Calculated properties

Ge3N4 (space group Fddd), (0 1 0) surface by DFT-r2SCAN => surface energy 1.46 J/m2
Al2Cd4Li5S12V (space group C2) by DFT-r2SCAN => volume 21.8 Å³/atom
Mn2Pd3Ti5 (space group R-3m) by DFT-r2SCAN => bulk modulus 105 GPa
Zn3Mo2N4 (space group R-3m) by DFT-r2SCAN => volume 11.3 Å³/atom
PV2 (space group Pnnm), (1 1 0) surface by DFT-r2SCAN => surface energy 2.35 J/m2
Bi2TeO6 (space group Cmce), (130) surface by DFT-r2SCAN => surface energy 0.97 J/m2
Mn2O5V (space group C2/c) by r2SCAN+U => density 4.06 g/cm³
Fe3O6W (space group R-3) by r2SCAN+U => calculated least direct gap 1.62 eV
AlBe4Y (space group F-43m) by DFT-r2SCAN => magnetic moment 0.00 μB/atom
AcRbTe2 (space group Fm-3m) by DFT-HSE06 => calculated band gap 1.51 eV
Bi2Ca2ClO12P3 (space group P1) by r2SCAN+rVV10 => bulk modulus 55 GPa
Li2MnPd3 (space group R-3m) by DFT-r2SCAN => shear modulus 34 GPa, Young's modulus 91 GPa
AlCu3Ga4N4V12 (space group R3), (21-31) surface by DFT-PBEsol => surface energy 2.78 J/m2
InRhVO6 (space group Pm) by DFT-r2SCAN => formation energy -1.79 eV/atom
BFe6Si2 (space group P-62m), (10-10) surface by DFT-r2SCAN => work function 4.70 eV
B2Ru3Ti (space group Amm2), spin polarisation off by DFT-r2SCAN => density 9.15 g/cm³, cohesive energy 6.45 eV/atom, states at Fermi level 0.591 per eV per atom
NiPZn (space group F-43m) by r2SCAN+rVV10 => volume 13.4 Å³/atom
LiBe4N3 (space group P3m1) by DFT-HSE06 => calculated least direct gap 5.34 eV
Sc3CrC4 (space group P63/mmc) by DFT-r2SCAN => bulk modulus 172 GPa
Mn2O5W (space group P-1) by r2SCAN+U => formation energy -2.13 eV/atom
Ag3Co3Y (space group P21/m) by DFT-r2SCAN => density 8.61 g/cm³, energy above competing phases 69 meV/atom, cohesive energy 3.92 eV/atom, states at Fermi level 0.56 per eV per atom
Ge5Mn3Zn2 (space group Cmcm) by DFT-r2SCAN => volume 17.9 Å³/atom
Fe6Ga2Ir3O18Sc (space group P-31m) by DFT-r2SCAN => gain of the lowest order found, collinear or not, over the try's own 19.8 meV per magnetic atom, gain of a non-collinear order with the crystal held 25.0 meV per magnetic atom, angle between the nearest spins that lie on no one line 120 °, gain of a non-collinear order over the lowest collinear one 18.8 meV per magnetic atom, gain of a non-coplanar order over the lowest flat or collinear one 0.0 meV per magnetic atom, lead of the lowest order, collinear or not, over parallel spins 312 meV per magnetic atom
In2N4W (space group R-3), spin polarisation off by DFT-r2SCAN => volume 16.7 Å³/atom
Sn2VO3(BO3) (space group P21) by r2SCAN+rVV10 => formation energy -2.12 eV/atom
Ga2S5SrZn (space group Pca21) by DFT-r2SCAN => magnetic moment 0.00 μB/atom
Cu2TaAl (space group Cm) by DFT-r2SCAN => volume 13.7 Å³/atom
Cu2Pd3Te4 (space group P21/c) by r2SCAN+rVV10 => volume 20.4 Å³/atom
Cu3NaO12Ru2Zn2 (space group Pn-3) by r2SCAN+U => calculated band gap 0.35 eV
Mn2Te5V (space group C2/m) by r2SCAN+rVV10 => formation energy -0.43 eV/atom
BCoMn (space group Ima2) by DFT-r2SCAN => density 7.47 g/cm³, energy above competing phases 84 meV/atom, cohesive energy 5.01 eV/atom, states at Fermi level 0.41 per eV per atom
A15 GeNb3 (space group Pm-3n) by DFT-r2SCAN => formation energy -0.33 eV/atom